Calculated properties

| crystal | case | functional | remark | result |
|---|---|---|---|---|
| gas-phase reaction TaF5 + H2 → TaHF4 + HF | - | transition-state theory on r2SCAN-D4//PBE0-D3(BJ) | not checked against measurements; the saddle lies below the separated products | base-10 logarithm of the per-molecule reaction rate in s⁻¹ at 200 °C and p(co-reactant) = 100 Pa -11.5; base-10 logarithm of the per-molecule reaction rate in s⁻¹ at 300 °C and p(co-reactant) = 100 Pa -8.8; base-10 logarithm of the per-molecule reaction rate in s⁻¹ at 400 °C and p(co-reactant) = 100 Pa -6.8 |
| gas-phase reaction Sc(OMe)3 + H2O → Sc(OH)(OMe)2 + MeOH | - | transition-state theory on r2SCAN-D4//PBE0-D3(BJ) | not checked against measurements; the saddle lies below the separated products; the reactants first form a complex; the barrier from the reactants' complex may be much higher; at the collision or kT/h limit | base-10 logarithm of the per-molecule reaction rate in s⁻¹ at 400 °C and p(co-reactant) = 100 Pa 6.9 |
| gas-phase reaction GeEt4 + H2O → GeEt3(OH) + C2H6 | - | transition-state theory on PBE0-D3(BJ) | not checked against measurements; the barrier from the reactants' complex may be much higher | base-10 logarithm of the per-molecule reaction rate in s⁻¹ at 200 °C and p(co-reactant) = 100 Pa -19.8; base-10 logarithm of the per-molecule reaction rate in s⁻¹ at 300 °C and p(co-reactant) = 100 Pa -15.8; base-10 logarithm of the per-molecule reaction rate in s⁻¹ at 400 °C and p(co-reactant) = 100 Pa -12.9 |
| gas-phase reaction SiMe3(OMe) + H2O → SiMe3(OH) + MeOH | - | transition-state theory on ωB97M-V//PBE0-D3(BJ) | not checked against measurements; the barrier from the reactants' complex may be much higher | base-10 logarithm of the per-molecule reaction rate in s⁻¹ at 200 °C and p(co-reactant) = 100 Pa -11.7; base-10 logarithm of the per-molecule reaction rate in s⁻¹ at 300 °C and p(co-reactant) = 100 Pa -9.4; base-10 logarithm of the per-molecule reaction rate in s⁻¹ at 400 °C and p(co-reactant) = 100 Pa -7.7 |
| gas-phase reaction SiMe3(OMe) + NH3 → SiMe2(NH2)(OMe) + CH4 | - | transition-state theory on r2SCAN-D4//PBE0-D3(BJ) | not checked against measurements; the barrier from the reactants' complex may be much higher | base-10 logarithm of the per-molecule reaction rate in s⁻¹ at 200 °C and p(co-reactant) = 100 Pa -18.5; base-10 logarithm of the per-molecule reaction rate in s⁻¹ at 300 °C and p(co-reactant) = 100 Pa -14.9; base-10 logarithm of the per-molecule reaction rate in s⁻¹ at 400 °C and p(co-reactant) = 100 Pa -12.4 |
| gas-phase reaction Ir(EtCp)(chd) + H2 → IrH(chd) + EtCpH | chd: 1,3-cyclohexadiene | transition-state theory on PBE0-D3(BJ) | not checked against measurements; the saddle lies below the separated products; oxidative addition wasn't searched | base-10 logarithm of the per-molecule reaction rate in s⁻¹ at 200 °C and p(co-reactant) = 100 Pa -16.2; base-10 logarithm of the per-molecule reaction rate in s⁻¹ at 300 °C and p(co-reactant) = 100 Pa -11.5; base-10 logarithm of the per-molecule reaction rate in s⁻¹ at 400 °C and p(co-reactant) = 100 Pa -8.2 |
| gas-phase reaction Zr(OiPr)4 + HF → ZrF(OiPr)3 + iPrOH | - | transition-state theory on ωB97M(2)//PBE0-D3(BJ) | not checked against measurements; the reactants first form a complex; the barrier from the reactants' complex may be much higher | base-10 logarithm of the per-molecule reaction rate in s⁻¹ at 200 °C and p(co-reactant) = 100 Pa 6.0; base-10 logarithm of the per-molecule reaction rate in s⁻¹ at 300 °C and p(co-reactant) = 100 Pa 5.2; base-10 logarithm of the per-molecule reaction rate in s⁻¹ at 400 °C and p(co-reactant) = 100 Pa 4.6 |